Relaxed structures from a DFT study of interstitial H near the interface of Al2O3 on In-terminated InP(001)

They can include metastable forms and reference structures, such as a clean host or a free molecule. Learned potentials proposed many of the starting structures, and made any amorphous part.

A periodic cell (Al116H5In112O196P96, net moment 1 μB), relaxed in HSE06:
525
Lattice="11.8136 11.8136 0 -11.8136 11.8136 0 0.3338 0.4991 31.6408" pbc="T T T"
In -5.41 5.562 0.029
O -4.258 10.577 0.015
O 7.406 10.703 0.03
In -11.4 11.954 0.019
In -5.37 17.283 0.04
In -0.242 6.195 0.197
In 0.228 11.712 0.177
In 5.758 12.055 0.244
In 0.013 17.782 0.24
H -2.641 18.616 0.155
In -2.836 3.031 0.26
In 2.692 3.28 0.324
In 2.732 14.685 0.285
In -2.78 14.876 0.253
In -5.808 11.878 0.365
In -3.073 9.037 0.67
In 8.633 9.218 0.697
In 2.909 9.076 0.919
In -8.915 9.138 0.96
P 4.431 16.348 1.454
P 4.375 4.725 1.642
P 10.48 10.638 1.678
P 7.37 13.49 1.672
P -4.432 13.554 1.696
P 1.439 1.643 1.827
P -1.53 4.62 1.753
P -4.591 7.345 1.768
P 1.36 7.408 1.842
P 7.176 7.475 1.79
P -1.417 10.574 1.833
P -1.517 16.446 1.796
P 1.394 19.224 1.842
P 1.336 13.324 1.866
P 4.493 10.629 1.987
P -7.304 10.659 2.029
In 8.904 12.013 3.148
In 5.871 14.966 3.123
In -5.993 15.052 3.13
In -0.045 3.14 3.233
In -2.952 12.048 3.204
In 3.051 17.781 3.153
In -3.06 17.935 3.241
In -0.087 20.886 3.232
In -3.014 6.034 3.271
In 2.975 6.044 3.286
In -5.9 8.949 3.313
In -0.039 9.032 3.29
In -0.059 14.93 3.254
In 5.919 9.029 3.358
In 2.898 12.011 3.381
In -8.91 12.108 3.387
P -1.518 1.677 4.722
P 1.455 4.588 4.739
P -1.518 7.529 4.733
P -10.361 10.497 4.734
P -4.396 10.504 4.69
P 7.443 10.565 4.716
P 4.451 13.521 4.719
P -7.343 13.553 4.747
P -4.488 16.422 4.717
P 1.513 16.387 4.673
P 7.313 16.383 4.725
P 4.38 19.32 4.727
P -1.508 19.371 4.71
P 4.378 7.581 4.785
P 1.444 10.483 4.802
P -1.531 13.497 4.764
In 0.027 17.902 6.138
In -0.022 0.199 6.182
In 2.955 3.163 6.225
In -5.914 6.078 6.212
In -0.007 6.08 6.204
In 5.894 6.106 6.206
In -2.947 9.048 6.204
In 8.872 9.068 6.199
In -5.889 11.996 6.165
In -0.033 12.009 6.211
In 5.934 12.022 6.18
In 8.825 14.944 6.204
In -3 14.98 6.21
In 2.966 14.958 6.209
In 2.931 20.846 6.199
In 2.937 9.049 6.273
P -1.467 16.45 7.648
P 1.474 1.663 7.672
P -1.497 4.612 7.678
P 4.428 4.637 7.701
P -4.439 7.579 7.675
P 1.451 7.563 7.712
P 7.386 7.594 7.672
P -7.382 10.524 7.65
P -1.49 10.526 7.697
P 10.343 10.536 7.686
P 4.447 10.555 7.683
P -4.44 13.473 7.689
P 1.476 13.485 7.676
P 7.378 13.482 7.712
P 4.424 16.436 7.7
P 1.465 19.375 7.675
In 0.002 3.149 9.146
In -2.944 6.116 9.147
In -5.909 9.065 9.147
In -8.852 12.008 9.137
In 0.003 14.976 9.139
In -2.926 17.941 9.128
In 0.003 20.873 9.147
In 2.958 6.109 9.167
In -0.009 9.061 9.169
In 5.918 9.072 9.153
In -2.949 12.016 9.165
In 2.964 12.024 9.155
In 8.877 12.011 9.165
In -5.9 14.974 9.154
In 5.917 14.98 9.171
In 2.957 17.923 9.155
P 1.463 4.649 10.632
P 4.456 7.575 10.635
P -4.427 10.534 10.635
P 7.401 10.535 10.642
P 1.468 10.554 10.631
P -7.382 13.499 10.622
P -1.455 13.493 10.635
P 4.435 13.508 10.64
P 10.361 13.486 10.646
P -4.403 16.469 10.613
P 1.464 16.471 10.63
P 7.402 16.468 10.639
P -1.455 19.396 10.64
P 4.448 19.384 10.635
P 1.471 22.361 10.624
P -1.469 7.577 10.651
In 2.956 3.181 12.076
In 0.017 6.121 12.145
In 5.961 6.128 12.123
In 2.943 9.048 12.058
In -2.947 9.057 12.106
In 8.881 9.057 12.106
In 0.011 12.024 12.14
In 11.832 12.017 12.143
In -5.869 12.058 12.09
In 5.955 12.058 12.095
In -2.912 15.012 12.08
In 2.954 15.006 12.081
In 8.906 15.006 12.089
In 0.017 17.94 12.143
In 5.952 17.945 12.135
In 2.939 20.86 12.059
P -7.382 10.532 13.476
P 4.441 10.528 13.476
P 1.477 1.754 13.584
P -1.442 4.628 13.63
P 4.456 4.633 13.563
P -4.356 7.572 13.643
P 1.491 7.623 13.619
P 7.468 7.569 13.635
P -1.5 10.536 13.601
P 10.322 10.533 13.609
P -4.384 13.563 13.555
P 1.474 13.572 13.58
P 7.438 13.557 13.566
P -1.446 16.447 13.624
P 4.454 16.45 13.574
P 1.489 19.438 13.623
In -8.803 12.051 14.918
In 3.014 12.052 14.905
In 2.99 6.104 15.03
In -5.855 9.164 14.963
In 5.974 9.161 14.961
In -2.926 12.095 15.049
In 2.987 17.923 15.034
In -0.066 9.034 15.101
In 8.902 12.095 15.062
In -5.889 14.986 15.057
In 5.927 14.982 15.056
In -0.059 20.85 15.112
In 0.018 3.184 15.159
In -2.884 6.066 15.159
In 0.011 15 15.15
In -2.885 17.881 15.163
P 4.595 7.576 16.431
P 1.382 10.745 16.371
P 4.636 13.273 16.442
P 4.58 19.397 16.44
P 1.383 22.56 16.39
P -4.561 10.766 16.464
P 7.271 10.755 16.475
P -7.185 13.285 16.451
P 1.552 4.689 16.584
P -1.432 13.462 16.629
P 10.397 13.456 16.645
P -4.42 16.399 16.636
P 7.403 16.389 16.632
P 1.555 16.495 16.577
P -1.345 7.452 16.722
P -1.34 19.262 16.729
In 2.943 9.107 17.418
In -3.023 9.117 17.533
In 2.936 20.926 17.45
In 8.808 9.116 17.566
In 3.049 14.743 17.647
In -8.765 14.758 17.663
In -5.51 6.444 17.957
In 6.304 6.454 17.98
In -3 14.801 18.134
In 8.825 14.797 18.142
In 0.316 0.463 18.198
In 0.304 12.28 18.164
O 1.477 7.938 18.349
In 0.44 6.167 18.43
In 0.449 17.976 18.413
O 1.467 19.758 18.381
In -5.78 12.166 18.456
In 6.053 12.16 18.454
O -4.54 8.115 18.604
O 7.282 8.118 18.628
O 1.52 2.038 18.801
O 1.5 13.858 18.778
O -4.058 13.222 19.138
O 7.781 13.207 19.144
O -7.395 15.143 19.176
O 4.425 15.13 19.153
H -2.216 4.053 19.26
O -9.143 10.13 19.312
O 2.688 10.122 19.283
H -2.216 15.863 19.251
O -3.193 10.222 19.359
O 8.639 10.214 19.396
O 3.418 6.028 19.701
Al 1.307 8.987 19.732
O 4.315 12.494 19.734
O 3.402 17.819 19.672
O -6.186 10.257 19.819
O 5.637 10.259 19.824
O -7.502 12.499 19.762
Al 1.29 20.799 19.77
O 0.714 4.614 19.893
Al -4.686 9.298 19.925
Al 7.136 9.304 19.948
O 0.698 16.442 19.893
Al 4.6 4.829 20.02
O -0.393 9.354 20.003
Al 4.597 16.629 19.999
O -5.732 17.641 19.988
O 6.075 17.628 19.962
O -0.41 21.174 20.044
O -0.307 11.803 20.077
O 11.531 11.801 20.114
Al 1.112 14.758 20.231
Al 1.128 2.938 20.253
Al -1.725 10.657 20.325
Al -7.851 10.847 20.319
Al 3.967 10.844 20.298
Al 10.098 10.673 20.366
O -0.115 6.95 20.615
Al 4.368 14.041 20.733
O -0.097 18.795 20.659
Al -7.457 14.052 20.755
Al -3.865 13.241 20.946
O -0.403 2.481 21.002
Al 7.968 13.224 20.956
O -0.423 14.305 20.981
O 2.246 8.327 21.091
O -5.578 13.997 21.125
O 6.247 13.976 21.116
Al 3.092 18.635 21.138
O 2.263 20.148 21.111
Al 3.102 6.829 21.176
O 2.585 14.772 21.227
O 2.594 2.966 21.259
O -2.31 12.271 21.324
Al 0.452 5.513 21.376
O -4.662 8.233 21.395
O 7.161 8.247 21.42
O 9.529 12.274 21.357
Al 0.451 17.339 21.379
Al -5.614 6.708 21.527
Al -0.868 8.339 21.492
Al -0.864 20.176 21.543
Al 6.2 6.728 21.555
O -2.263 9.549 21.617
O -7.053 15.845 21.61
O 4.759 15.821 21.583
O -3.291 14.888 21.675
O 8.528 14.876 21.683
O -2.261 21.412 21.696
Al -0.471 12.634 21.773
Al 11.361 12.636 21.825
O -8.645 10.667 21.986
O 3.149 10.661 21.951
Al -1.559 3.266 22.123
O 2.104 5.667 22.13
O 7.303 11.94 22.128
O -4.525 11.968 22.139
Al -1.566 15.095 22.114
Al -5.129 15.495 22.111
Al 6.689 15.476 22.109
O 2.112 17.48 22.125
O 4.545 18.749 22.139
O 4.554 6.974 22.183
O -7.551 12.994 22.346
O 4.263 12.972 22.315
O -0.878 4.891 22.382
O -0.875 16.718 22.388
O 1.21 12.743 22.511
O 6.934 17.247 22.534
O -4.867 17.258 22.542
Al 3.073 4.124 22.624
O -1.966 7.386 22.647
Al 2.121 9.28 22.588
O -10.584 12.735 22.562
Al 3.06 15.909 22.592
Al 2.154 21.091 22.623
Al -3.358 8.572 22.697
Al 8.443 8.585 22.745
O 0.31 9.061 22.672
O -1.973 19.218 22.673
O 0.34 20.884 22.708
Al -5.872 12.911 22.795
Al 5.944 12.881 22.772
Al -2.893 11.526 23.009
Al 8.938 11.484 23.028
Al 2.819 12.148 22.962
Al -8.972 12.152 23.008
O -1.005 11.488 23.195
O 10.833 11.475 23.245
O -0.851 2.301 23.437
O -0.864 14.127 23.424
Al -1.529 6.016 23.635
O -5.31 14.508 23.563
O 6.494 14.478 23.554
Al -1.518 17.845 23.645
O 1.62 3.753 23.804
O 2.825 8.14 23.776
O 1.594 15.563 23.769
O 4.143 16.617 23.845
O 2.885 19.948 23.788
O 4.16 4.864 23.873
O -3.295 9.981 23.878
O 8.477 9.972 23.948
Al -0.087 10.242 23.949
Al 1.006 13.871 23.926
Al 3.807 18.416 23.943
Al 1.029 2.061 23.969
Al 3.817 6.661 24.02
Al -0.037 22.056 24.001
O -4.225 7.7 24.056
O 7.557 7.685 24.072
Al -4.475 5.979 24.204
O 1.74 10.411 24.162
O -3.022 12.933 24.167
O 8.8 12.915 24.161
Al -4.429 17.777 24.204
O 1.796 22.185 24.23
O -2.841 5.162 24.423
O -2.816 16.956 24.414
O 6.117 12.231 24.528
O -9.043 13.102 24.538
O 2.76 13.114 24.482
O -0.074 6.362 24.593
O -5.701 12.272 24.557
O -0.081 18.192 24.62
Al 7.294 13.538 24.785
Al -4.523 13.571 24.799
Al 1.198 5.113 24.924
Al 1.183 16.924 24.888
O 5.244 18.646 24.942
O 5.158 6.894 25.126
Al -1.538 13.45 25.079
Al 10.268 13.447 25.096
Al 2.344 9.083 25.195
Al 2.416 20.834 25.245
Al -3.639 8.956 25.326
O 0.236 1.443 25.422
Al 8.101 8.921 25.388
O -0.824 9.572 25.398
O 0.237 13.23 25.383
Al -6.784 16.622 25.433
Al 5.029 16.58 25.389
O 6.799 16.625 25.411
O -5.002 16.65 25.423
O 2.626 17.767 25.402
O -0.803 21.382 25.433
O 2.637 5.949 25.465
O -5.462 9.598 25.64
O -2.349 7.561 25.77
O 6.315 9.557 25.785
O -2.359 19.374 25.785
Al -3.304 4.108 25.895
Al -0.435 7.775 25.86
Al -3.272 15.92 25.888
Al -0.42 19.605 25.903
O -1.616 3.318 25.964
Al -5.812 11.287 26.012
Al 5.987 11.272 25.997
Al 3.643 13.367 25.99
O -1.592 15.114 25.965
Al -6.402 8.179 26.101
Al -8.166 13.355 26.059
O -7.254 14.947 26.12
O 4.566 14.938 26.101
O 7.784 14.303 26.243
O 1.243 8.344 26.327
O 3.649 9.039 26.3
O -4.014 14.312 26.265
Al 5.288 8.204 26.372
O -8.061 8.843 26.353
O 1.282 20.161 26.375
O 1.032 4.336 26.517
O -2.072 12.252 26.474
O 9.715 12.263 26.492
O 1.016 16.162 26.485
O -7.29 11.932 26.715
O 4.521 11.976 26.677
O -3.175 9.684 26.939
Al -1.508 10.501 26.901
Al 10.302 10.523 26.901
Al 0.714 1.034 27.033
O 8.666 9.676 26.985
Al 0.719 12.84 26.993
Al 2.629 16.987 27.141
O 4.535 17.269 27.072
Al 2.666 5.163 27.19
O 4.581 5.417 27.16
O -0.631 6.549 27.198
Al -2.39 6.593 27.24
O 0.253 11.215 27.24
O 2.351 13.381 27.243
O 0.245 23.027 27.248
Al -0.43 3.625 27.263
O -5.19 7.54 27.316
O 6.862 12.085 27.332
O -9.463 13.366 27.308
Al -0.419 15.455 27.275
Al -2.418 18.436 27.267
O -0.65 18.418 27.266
O -3.1 5.009 27.44
O 6.799 7.482 27.353
O -4.938 12.084 27.362
O -3.02 16.808 27.426
Al -3.386 12.98 27.544
Al 8.384 13.028 27.569
Al 2.608 8.25 27.668
Al 2.647 20.002 27.757
Al -6.965 15.533 27.885
Al 4.821 15.575 27.852
O -0.345 2.027 28.063
O 2.059 6.555 28.146
O -0.245 13.864 28.083
O 2.009 18.331 28.14
O 4.442 7.872 28.172
Al 5.795 6.278 28.283
Al -3.963 8.762 28.323
O 3.085 15.712 28.344
Al 5.615 18.198 28.312
O 3.097 3.884 28.404
Al 7.907 8.761 28.359
O -0.912 9.395 28.405
Al 5.315 12.35 28.424
O -0.879 21.18 28.445
Al -6.478 12.312 28.491
O 4.268 19.547 28.513
Al 0.39 6.163 28.553
O -6.963 13.982 28.607
O 4.849 14.03 28.618
O -5.449 16.351 28.553
O 6.237 16.463 28.607
Al 0.363 18.015 28.616
O -2.836 7.383 28.693
O -2.902 14.371 28.67
O 8.714 14.439 28.727
O -0.127 4.479 28.834
O 2.004 9.61 28.804
Al 0.402 10.451 28.794
O -2.802 19.203 28.77
O 2.036 21.428 28.828
Al 0.426 22.257 28.794
Al -8.782 13.849 28.946
Al 3.046 13.837 28.851
Al -3.725 15.926 28.859
Al 7.954 16.012 28.909
O -0.099 16.311 28.863
O -5.358 9.728 28.976
O -2.736 11.992 29.014
O 9.04 12.029 29.029
O 6.545 9.658 29.073
O 3.639 12.023 29.223
O -8.145 12.027 29.302
Al 10.428 13.104 29.384
Al -1.393 13.159 29.357
Al 5.289 8.552 29.601
Al -1.626 8.324 29.701
Al -6.528 8.611 29.661
Al -1.604 20.134 29.731
O -0.161 7.137 29.824
O -3.094 9.448 29.853
Al -8.765 10.578 29.948
Al 3.029 10.579 29.91
Al -4.02 10.996 29.864
Al 7.756 11.026 29.898
O -0.123 11.808 29.87
O -5.429 12.177 29.949
O 6.325 12.156 29.867
O -0.096 19.01 29.947
O -0.148 23.589 29.868
O 5.938 6.94 29.977
O -5.716 7.059 29.995
O 8.825 9.512 29.979
O 1.687 2.185 30.127
Al 0.497 3.492 30.193
O 1.936 14.146 30.206
Al 0.558 15.282 30.19
O -3.471 16.496 30.498
O -3.704 4.735 30.634
O 4.153 9.388 30.601
O -0.984 2.502 30.735
O -7.605 9.467 30.703
O -0.906 14.302 30.744
H -7.63 14.789 30.919
O 1.222 4.719 31.241
O 1.309 16.473 31.269
O 2.071 10.846 31.355
O -9.752 10.861 31.366
O -1.387 8.269 31.486
H 4.574 13.97 31.586
O -1.653 19.798 31.605
